NaTm(CO3)2 (C2/c) by r2SCAN -> shortest C–O bond length 1.27 Å, shortest Tm–O bond length 2.20 Å, shortest Na–O bond length 2.42 Å